Simulation summary

uncovered (100) face of Si0.5Ge0.5, reconstructed into asymmetric dimers with primitive (2×2) periodicity, surface Ge atom (bonded to 3 Si, and to C of the adsorbate; 0.5 Å below the adsorbate-free surface's top heavy atom) beside intact adsorbed RuCp2, adsorbed at an areal density of 0.82/nm² by r²SCAN ΔSCF on r²SCAN+rVV10 geometries (remark: its lab check passed, but had no case like this; one random arrangement of the alloy; partly dissociated, with a bond stretched by over 18%; a 3p hole stands in for the 3d one) -> Ge 3d5/2 binding energy (referenced to the vacuum level of the adsorbate-free surface, calibrated to one measured line) 33.89 eV, ΔEB(Ge 3d5/2) relative to the substrate line -0.02 eV, initial-state part of BE(Ge 3d5/2) − BE(substrate Ge 3d5/2) -0.11 eV, relaxation contribution to the Ge 3d5/2 chemical shift with respect to the substrate peak 0.09 eV